Calculated properties

crystal	symmetry	case	method	remark	energy relative to the C2/m order with 53% unlike pairs [meV/atom]
Ti₅S₄Se₆	Cm	Cm-ordered, unlike-pair fraction 47%	vdW-DF-C09	doubtful: it includes the strain energy of another functional's geometry	-1.983